Simulation summary

zinc blende indium monophosphide (space group F-43m, No. 216), beryllium-phosphorus pair (Be_{In}–P_{In}), charge 0, Cs symmetry, local vibrational mode: the 6th highest of 13 found about its light atoms, mostly of atoms other than the defect's Be and P, in a phonon gap | r²SCAN (remark: further local modes may be missing) | kinetic-energy fraction of the mode carried by the higher-contributing of 2 P atoms 2.28 Å from the defect's P: 0.29 | mode localisation by kinetic energy fraction on the more weakly participating of 2 P neighbours 2.28 Å from the defect's P: 0.27 | mode KE fraction on one P (2.27 Å from defect Be): 0.06 | modal kinetic energy fraction (one P at 2.31 Å from the defect P): 0.04 | greater of the fractional contributions to the mode kinetic energy from the 2 P neighbours 2.24 Å away from the Be of the defect: 0.04 | squared amplitude of the normalised mass-weighted eigenvector on a P atom 2.24 Å from the defect Be, smaller of 2 such values: 0.03
hafnon (hafnium(IV) silicate), nitrogen-vacancy pair (N_{O}–V_{O}), charge +3, C1 symmetry, local vibrational mode: the highest of 2, an asymmetric O-N-Si stretch, in a phonon gap | r²SCAN | normalized kinetic energy distribution (KED) weight in the mode for a neighboring O atom 1.57 Å away from the defect's N: 0.48 | fractional contribution of the defect's nitrogen atom to the kinetic energy of the mode: 0.29 | mode KE fraction on one Si (1.81 Å from defect N): 0.07 | fractional contribution to the mode kinetic energy from a Si atom in the neighbourhood of the defect: 0.07 | polar angle θ of the displacement relative to c (defect N): 39 deg
4H-carborundum, magnesium-titanium pair (Mg_{Si}–Ti_{Si}), 4H polytype, charge -1, C1 symmetry, local vibrational mode: the highest of 4, mostly of atoms other than the defect's Mg, in a phonon gap | r²SCAN | mode KE fraction on one C (2.08 Å from defect Mg): 0.34 | fractional contribution to the mode kinetic energy from a C atom in the neighbourhood of the defect: 0.20 | fractional contribution to the mode kinetic energy from a Ti atom in the neighbourhood of the defect: 0.02 | fractional contribution of the defect's magnesium atom to the kinetic energy of the mode: 0.02
2H-MoS2 (space group P63/mmc), O on S's site next to Ti on Mo's site, 2H polytype, at the measured lattice, charge 0, Cs symmetry, local vibrational mode: the 3rd highest of 4 | r²SCAN (remark: may lie within the host's longitudinal optical band) | fractional contribution of the defect's oxygen atom to the kinetic energy of the mode: 0.84 | mode KE fraction on one Ti (1.99 Å from defect O): 0.06 | greater of the fractional contributions to the mode kinetic energy from the 2 Mo neighbours 2.04 Å away from the O of the defect: 0.04 | squared amplitude of the normalised mass-weighted eigenvector on a Mo atom 2.04 Å from the defect O, smaller of 2 such values: 0.03 | polar angle θ of the displacement relative to c (defect O): 83 deg
fluorite calcium difluoride, oxygen-oxygen pair (O_{F}–O_{F}), charge 0, D2h symmetry, local vibrational mode: the highest of 3, mainly a stretch of O-O | r²SCAN | fraction of the mode's kinetic energy on the other of the two defect O atoms: 0.50 | KE(O)/KE(mode) for one of the defect's two O atoms: 0.50 | angular deviation from ⟨100⟩ of the motion of the other atom of the defect's oxygen pair: 1 deg
wurtzite gallium mononitride, iron-nitrogen pair (Fe_{Ga}–N_{i}), charge 0, Cs symmetry, local vibrational mode: the 2nd highest of 4, mainly a stretch of Fe-N | r²SCAN | fractional contribution of the defect's nitrogen atom to the kinetic energy of the mode: 0.74 | mode kinetic energy fraction on N at 1.32 Å from the defect's N: 0.13 | mode KE fraction on one Fe (1.76 Å from defect N): 0.09 | polar angle θ of the displacement relative to c (defect N): 52 deg
zinc-blende GaP (space group F-43m), Si on Ga's site next to Si on Ga's site, charge 0, Cs symmetry, local vibrational mode: the 6th highest of 6, in a phonon gap | r²SCAN (remark: the structure may be metastable in r2SCAN) | fraction of the mode's kinetic energy on the defect Si atom that is farther from its nearest P: 0.09 | greater of the fractional contributions to the mode kinetic energy from the 2 P neighbours 2.28 Å away from the Si of the defect: 0.08 | squared amplitude of the normalised mass-weighted eigenvector on a P atom 2.28 Å from the defect Si, smaller of 2 such values: 0.07 | proportion of the vibrational mode's kinetic energy carried by the defect Si with the smaller separation from its closest P: 0.06 | greater of the fractional contributions to the mode kinetic energy from the 2 P neighbours 2.27 Å away from the Si of the defect: 0.06 | squared amplitude of the normalised mass-weighted eigenvector on a P atom 2.27 Å from the defect Si, smaller of 2 such values: 0.05
2H-tungsten(IV) selenide, chlorine-oxygen pair (Cl_{Se}–O_{Se}), 2H polytype, at the measured lattice, charge 0, Cs symmetry, local vibrational mode: the 3rd highest of 4 | r²SCAN | fractional contribution of the defect's oxygen atom to the kinetic energy of the mode: 0.91 | fractional contribution of the defect's chlorine atom to the kinetic energy of the mode: 0.03 | mode KE fraction on one W (2.06 Å from defect O): 0.03 | polar angle θ of the displacement relative to c (defect O): 22 deg
polar orthorhombic hafnium(IV) oxide (space group Pca2_1, No. 29), carbon-magnesium pair (C_{O}–Mg_{Hf}), charge +2, at a 3-fold site of O, C1 symmetry, local vibrational mode: the 2nd highest of 3, mainly a stretch of O-C | r²SCAN | fractional contribution of the defect's carbon atom to the kinetic energy of the mode: 0.66 | normalized kinetic energy distribution (KED) weight in the mode for a neighboring O atom 1.32 Å away from the defect's C: 0.29 | normalized kinetic energy distribution (KED) weight in the mode for a neighboring O atom 1.30 Å away from the defect's C: 0.04
α-quartz germanium(IV) oxide (space group P3_121, No. 152), fluorine-silicon pair (F_{O}–Si_{Ge}), charge +1, C1 symmetry, local vibrational mode: the 6th highest of 9, in a phonon gap | r²SCAN | KE(O)/KE(mode) for O at 1.62 Å from defect Si (maximum over 3 such atoms): 0.17 | fractional contribution to the mode's kinetic energy from the 2nd largest contributor of 3 oxygen atoms 1.62 Å from the defect's silicon: 0.14 | fractional contribution of the defect's silicon atom to the kinetic energy of the mode: 0.12 | fractional contribution to the mode kinetic energy from an O atom in the neighbourhood of the defect: 0.12 | mode KE fraction on one Ge (3.18 Å from defect F): 0.09 | fractional contribution to the mode kinetic energy from a Ge atom in the neighbourhood of the defect: 0.07
cubic Y2O3 (space group Ia-3), Ge on Y's site next to Si on Y's site, charge 0, C1 symmetry, local vibrational mode: the 4th highest of 4, mainly a stretch of O-Si | r²SCAN | kinetic energy distribution (KED) fraction for the more strongly contributing of 2 O atoms located 1.69 Å from the defect Si: 0.52 | fractional contribution of the defect's silicon atom to the kinetic energy of the mode: 0.20 | normalized kinetic energy distribution (KED) weight in the mode for a neighboring O atom 1.65 Å away from the defect's Si: 0.13 | fractional contribution to the mode's kinetic energy from the smaller contributor of 2 oxygen atoms 1.69 Å from the defect's silicon: 0.07 | normalized kinetic energy distribution (KED) weight in the mode for a neighboring O atom 1.68 Å away from the defect's Si: 0.03
hafnium zirconate (HfZrO4) (space group Pc, No. 7), carbon-lanthanum pair (C_{O}–La_{Zr}), polar orthorhombic phase, Hf and Zr in alternate (001) planes, charge +1, at a 4-fold site of O, C1 symmetry, local vibrational mode: the only one | r²SCAN (remark: the structure may be metastable in r2SCAN) | fractional contribution of the defect's carbon atom to the kinetic energy of the mode: 0.67 | normalized kinetic energy distribution (KED) weight in the mode for a neighboring O atom 1.50 Å away from the defect's C: 0.15 | normalized kinetic energy distribution (KED) weight in the mode for a neighboring O atom 1.51 Å away from the defect's C: 0.14
monoclinic gallium sesquioxide, carbon-zinc pair (C_{O}–Zn_{Ga}), charge 0, at a 3-fold site of O and a 4-fold site of Ga, C1 symmetry, local vibrational mode: the only one, mainly a stretch of O-C | r²SCAN (remark: may lie within the host's longitudinal optical band) | fractional contribution of the defect's carbon atom to the kinetic energy of the mode: 0.62 | normalized kinetic energy distribution (KED) weight in the mode for a neighboring O atom 1.48 Å away from the defect's C: 0.28
B4 zinc monoxide, aluminum-sodium pair (Al_{Zn}–Na_{Zn}), charge 0, C1 symmetry, local vibrational mode: the 4th highest of 7, mostly of atoms other than the defect's Al | r²SCAN | normalized kinetic energy distribution (KED) weight in the mode for a neighboring O atom 1.80 Å away from the defect's Al: 0.38 | kinetic energy distribution (KED) fraction for the more strongly contributing of 2 O atoms located 1.79 Å from the defect Al: 0.26 | fractional contribution to the mode's kinetic energy from the smaller contributor of 2 oxygen atoms 1.79 Å from the defect's aluminum: 0.19 | normalized kinetic energy distribution (KED) weight in the mode for a neighboring O atom 1.75 Å away from the defect's Al: 0.08 | fractional contribution of the defect's aluminum atom to the kinetic energy of the mode: 0.05
diamond-cubic Ge (space group Fd-3m), Bi on Ge's site next to C on Ge's site, at the measured lattice, charge -1, C3v symmetry, local vibrational mode: the 2nd highest of 2 | r²SCAN (remark: the structure may be metastable in r2SCAN; may depend on the cell's size and k-points) | fractional contribution of the defect's carbon atom to the kinetic energy of the mode: 0.24 | largest single-atom fractional contribution to the mode kinetic energy among the 3 Ge neighbors 2.02 Å away from the C of the defect: 0.05 | 2nd highest kinetic energy distribution (KED) fraction among the 3 germanium atoms 2.02 Å from the defect's carbon: 0.05 | 3rd highest kinetic energy distribution (KED) fraction among the 3 germanium atoms 2.02 Å from the defect's carbon: 0.05 | angle of the mode eigenvector to a ⟨111⟩ axis at the defect's carbon atom: 0 deg
w-aluminium nitride, carbon-silicon pair (C_{N}–Si_{Al}), charge 0, Cs symmetry, local vibrational mode: the only one, shared by the defect's Si and C | r²SCAN | fractional contribution of the defect's carbon atom to the kinetic energy of the mode: 0.70 | fractional contribution of the defect's silicon atom to the kinetic energy of the mode: 0.16 | polar angle θ of the displacement relative to c (defect C): 74 deg